First-principles data

Compound; Method; Remark; Nearest-neighbour distance to Rh at the preferred adsorption site [angstrom]; Adsorption height at the most stable site, measured from the clean surface's topmost atom [angstrom]; Bader charge in the ground-state adsorption site [e]; Adatom spin moment magnitude (Hirshfeld) at the preferred adsorption site [μB]; hcp versus fcc hollow energy difference, hcp minus fcc [eV]
isolated Ir adatom on Rh(111) under 3% biaxial compressive strain; DFT-PBEsol; functionals disagree on its spin; 2.43; 1.96; -0.10; 0.00; 0.072